Ta2RhAl5 [#123] was studied in optB86b-vdW, where its ΔEf equals -0.25 eV per atom.